Calculated properties

DFT-PBEsol run on SrBiNO2 (No. 140), at p = 7.5 GPa finished: volume = 14 Å³ per atom
MACE-MPA-0 (machine-learned potential) run on InGaAl2SbAs3 (No. 38) finished: lowest optical phonon at the zone centre (negative if imaginary) = 44.45 cm⁻¹
PET-OMAD-S (machine-learned potential) run on Na3BrI2 (No. 123) finished: lowest optical phonon at the zone centre (negative if imaginary) = -40.35 cm⁻¹
GW (G0W0 from PBE) run on ScYGaN3 (No. 156) finished: calculated smallest direct gap = 2.641 eV
DFT-PBE run on TiW7 (No. 10) finished: density of states within about 0.2 eV of the Fermi level = 0.462 states/eV per atom
DFT-PBEsol run on GeScBiTe4 (No. 67) finished: volume = 31 Å³ per atom
DFT-PBEsol run on V5CN4 (No. 166), at p = 3 GPa finished: volume = 8 Å³ per atom
DFT (LDA) run on CdSiP2 (P3m1) finished: volume = 21 Å³ per atom